[HISS] Ag2Al [P2_1/m]: lowest Γ-point phonon frequency excluding acoustic modes (imaginary reported as negative) = 58.12 cm⁻¹